* amorphous hydrogenated silicon carbonitride (a-SiCN:H) containing 39 at.% hydrogen (Si<sub>36</sub>N<sub>22</sub>C<sub>28</sub>H<sub>54</sub> model), reaction Si-CH3 + NH3 → Si-NH2 + CH4 of one molecule with one Si-CH3 bond, at one 1.87 Å bond picked as typical, with the attacked Si bonded to 2 N and 2 C, and the leaving C to 3 H and 1 Si at angles of 110°, 111° and 113° to the bond, before the molecule comes: r2SCAN+rVV10 (remark: the glass is a bond-switching model) Bader atomic charge Q of the attacked silicon centre 2.95 e, partial charge (Bader) on the leaving C -0.74 e
* non-crystalline MgAl<sub>2</sub>O<sub>4</sub>, reaction Mg-O + H2O → Mg-OH + H-O of one molecule with one Mg-O bond, at the bond with the lowest transition state found: r2SCAN on r2SCAN+rVV10 geometries (remark: barely checked against measurements; a learned potential made the glass; probably about 0.2 eV too low, to judge by coupled cluster on molecules; the search is unsure in glasses with a metal; the molecule may have easier ways to react) activation barrier ΔE‡ referenced to the molecule's most stable precursor state at the bond 0.02 eV
* hydrogen-passivated (2×1) reconstruction of the germanium (001) surface, outside the reaction site, reaction Cl* + H* → HCl(g) (recombinative desorption) at the two atoms of one dimer (Ge-Cl and Ge-H), 2.56 nm² cell: HSE06-D3(BJ)//r2SCAN+rVV10 (remark: r2SCAN+rVV10 missed its lab check on barriers; a lower path may exist; no saddle was found) activation energy 2.08 eV
* NbF<sub>5</sub> adsorbed on silanol-terminated α-cristobalite SiO<sub>2</sub>(101), 4.9 single (non-geminal) silanols per nm², coverage 0.61 per nm², intact: ωB97M-V//r2SCAN+rVV10 (remark: the same calculation in r2SCAN+rVV10 missed its lab check; counts from the monomer, though the vapour can be largely dimers) adsorption energy E<sub>ads</sub> (negative = exothermic) -1.22 eV
* InGaZnO<sub>4</sub> (P2/m), (Sn<sub>Ga</sub>–O<sub>i</sub>) defect complex, Ga and Zn ordered in rows, charge 0, spin 1/2, about C1 symmetry, nucleus: Zn with 5 O at 1.94 to 2.14 Å, 2.14 Å from the atom with the most spin, mean of 2 alike: r2SCAN on HSE06 geometries (remark: this charge is never the stable one) net spin within the atom's Voronoi cell 0.001 electrons
* the product complex of the gas-phase ligand exchange Ti(N(CH3)2)4 + Si2H6 → TiH(N(CH3)2)3 + CH3N(CH3)SiH2SiH3, singlet: ωB97X-D3(BJ) S<sub>rel</sub> (298 K, 1 bar, separated reactants as zero) -197.8 J/(mol K), length of the additional Ti-Si bond between the two reactants 2.87 Å, MBO(Ti–Si) for the additional bond between reactants 1 and 2 0.18, sum of Hirshfeld charges on the atoms of the first reactant 0.11 e
* Si, Cu<sub>i</sub> defect, charge +1: PBEsol (partly with r2SCAN force constants) + T-matrix (remark: not checked against measurements) phonon-scattering resonance frequency f<sub>res</sub> 1.8 THz
* 4H-SiC, Hf<sub>Si</sub> defect, 4H polytype, quasi-cubic (k) Si site, neutral, averaged over directions: PBEsol (partly with r2SCAN force constants) + T-matrix and Boltzmann transport (remark: the same calculation in r2SCAN missed its lab check; from a small supercell, whose images affect the defect strongly) threshold defect concentration (10% decrease in lattice thermal conductivity κ<sub>lat</sub>, 300 K) 9.3e+17 cm^-3, threshold defect concentration (50% decrease in lattice thermal conductivity κ<sub>lat</sub>, 300 K) 2.7e+19 cm^-3
* H2S adsorbed on a free monolayer of MoS2, with one top S in 16 missing, coverage 0.72 per nm², intact: r2SCAN+rVV10 substrate deformation energy E<sub>def</sub>,sub 0.30 eV, adsorbate preparation energy 0.06 eV, interaction term of the adsorption energy, with adsorbate and surface in their deformed geometries -0.62 eV, E<sub>ads</sub>,nl (nonlocal dispersion part of the adsorption energy) -0.29 eV, ZPE change on adsorption 0.10 eV, highest normal-mode wavenumber of the adsorbate in the harmonic approximation 2220 cm^-1
* CoSi (P2<sub>1</sub>3), free-standing 0.66 nm thick (100) film, 12 atomic layers, both faces Co/Si-terminated and cut 1.32 Å above the next Co/Si layer, 300 K, current along the less conductive in-plane <100> axis: PBEsol on rescaled r2SCAN geometries (remark: not checked against measurements; functionals differ widely on its moments) ballistic-limit G/W (chemical potential shift Δμ = -0.2 eV) 2.52 G₀/nm, ballistic-limit G/W (chemical potential shift Δμ = -0.1 eV) 2.97 G₀/nm, ballistic-limit G/W (chemical potential shift Δμ = +0.1 eV) 4.52 G₀/nm, ballistic-limit G/W (chemical potential shift Δμ = +0.2 eV) 4.90 G₀/nm
* amorphous oxide with a metal composition of In:Ga:Zn = 2:1:1, Zn atom (bonded to 4 O; to 5 O without the defect; 3.20 Å from the defect) at interstitial H (charge -1; as H on metal; nearest metals Zn at 1.6 Å, Zn at 1.7 Å, In at 2.6 Å, Ga at 2.9 Å and Zn at 3.2 Å): HSE06 on r2SCAN geometries (remark: such values missed their lab check; a learned potential made the glass; usually not the lowest form at this charge; includes a lasting rearrangement of the glass) ⁶⁷Zn NQCC (C_Q) 28.2 MHz
* 4-atom titanium nucleus on the clean TiN(100) surface, unreacted with the surface: r2SCAN+rVV10 (remark: this method missed its lab check) energy of the heaped or upright form less the flat-lying form 2.30 eV
* N2O adsorbed on bare C54-TiSi2(001), coverage 0.64 per nm², intact: rev-vdW-DF2 (remark: not checked against measurements; the thin slab distorts; the surface is metastable, as it has a lower form; at best metastable, as a reacted form is lower in r2SCAN+rVV10) adsorption energy E<sub>ads</sub> (negative = exothermic) -2.75 eV
* substrate-free HfO<sub>2</sub> film 5 cation layers thick, cut parallel to the (111) plane of the monoclinic P21/c crystal, with 5 H2O taken up on each face per 49 Å² cell: r2SCAN+rVV10 (remark: not checked against measurements) cation layer 1–2 spacing (surface layer = 1, avg. of both sides) 2.813 Å, cation layer 2–3 spacing (surface layer = 1, avg. of both sides) 2.814 Å
* aqueous-phase [SnCl<sub>4</sub>(H<sub>2</sub>O)<sub>2</sub>], octahedral, singlet: B3LYP-D4/C-PCM with no outer waters O-H bond distance (most positive H) 0.975 Å, vibrational zero-point energy 144.0 kJ/mol, CN_Sn 6
* gaseous InMe2(NC4H8), NC4H8: pyrrolidino: PBE0-D3(BJ) μ 0.75 D, HOMO eigenvalue -5.65 eV, theoretical HOMO-LUMO energy gap 5.06 eV, zero-point vibrational energy (ZPVE) 496.7 kJ/mol, entropy at 298 K and standard pressure 461 J/(mol K), harmonic vibrational frequency of the most intense IR band 2936 cm^-1
* pseudomorphic Re on Ag(100): rev-vdW-DF2 (remark: the same calculation in r2SCAN+rVV10 missed its lab check on wetting) formation energy per atom of monolayer 1 relative to the unstrained bulk metal (negative = wetting) 2.97 eV, per-atom energy of added monolayer 2 with the unstrained bulk metal as zero -0.95 eV, per-atom energy of added monolayer 3 with the unstrained bulk metal as zero 0.77 eV, areal energy cost of depositing the first monolayer from the bulk metal (negative if favorable) 5.63 J m⁻², binding energy per atom of the first monolayer relative to free atoms (positive = bound) 5.12 eV, overlayer-to-subsurface energy difference per atom, E<sub>sub</sub> − E<sub>surf</sub>, for the first ML capped by one substrate layer -0.88 eV
* MgO (Fm-3m), Se on O's site, neutral, 1e20 defects/cm³: PBEsol (partly with r2SCAN force constants) + T-matrix and Boltzmann transport (remark: the same calculation in r2SCAN missed its lab check) relative reduction in κ<sub>ph</sub> (300 K) 32 %, additional thermal resistivity at 300 K 8.6 m K/kW
* W (Im-3m), interstitial He at the 1/2⟨111⟩ 71° mixed dislocation, Burgers vector 1/2⟨111⟩, line along ⟨111⟩, glide plane (110), one defect per 8.2 Å of line: RPBE on PBEsol geometries (remark: the same calculation in r2SCAN missed its lab check) dislocation binding energy E<sub>b</sub> (E<sub>b</sub> > 0 means attraction) 3.04 eV
* amorphous HfO2 on amorphous Al2O3, Hf atom (bonded to 5 O at 2.03 to 2.31 Å; 2.1 Å from the defect's centre; 2.8 Å into the amorphous HfO2 from the interface) at an O vacancy (charge -1; spin moment 1 μB; 1.7 Å into the amorphous HfO2 from the interface) in a stack: HSE06 ΔSCF (remark: atoms' shifts narrowly missed their lab check; one small model of the interface; the mean of any spin-split line; includes a wider rearrangement of the stack; the frozen core made Hf's shifts 21% too large in test molecules) E<sub>B</sub>(Hf 4f, with defect) − E<sub>B</sub>(Hf 4f, same atom without defect) -1.64 eV
* amorphous In-Zn oxide (In:Zn = 1:1), Zn atom (neighbours O at 1.90, 1.97, 1.99 and 2.20 Å; nearest metal Zn at 2.91 Å; 2.77 Å from the defect) at an O vacancy (charge +2; the missing O was bonded to 2 In and 1 Zn; nearest metals In at 2.0 Å, In at 2.1 Å, Zn at 2.8 Å, Zn at 3.3 Å and Zn at 3.5 Å): r2SCAN ΔSCF (remark: not checked against measurements; a learned potential made the glass; without the cell's charged background, about 0.2 eV higher per unit of positive charge) core-electron binding energy shift ΔCEBE of Zn 2p from the Zn mean in the defect-free film 0.26 eV
* c-BN, F<sub>N</sub> defect: HSE06 emission bandwidth at 300 K for hole capture by a center of charge +1 0.52 eV
* aqueous conversion of [Cd(C6H4O2)(H2O)3] (distorted square pyramidal, singlet, ligand bound by 2 phenolic O) to [Cd(C6H5O2)(OH)(H2O)3] (trigonal bipyramidal, singlet, ligand bound by 1 phenolic O, protonated at phenolic O), balanced by liquid water; ligand, in any protonation state: catecholate: ωB97M-V/SMD//B3LYP-D4 with no outer waters (remark: not checked against measurements) standard Gibbs energy change (ΔG°, 25 °C) 19.6 kJ/mol
* SiF<sub>2</sub>N(CH<sub>3</sub>)<sub>2</sub> on MnP-type RhSi(011), Si-terminated, in the b < a < c axis setting: optB88-vdW//rev-vdW-DF2 (remark: the same calculation in rev-vdW-DF2 missed its lab check) formation energy against CH<sub>4</sub>(g), NH<sub>3</sub>(g), SiH<sub>4</sub>(g), HF(g) and H<sub>2</sub>(g) -3.36 eV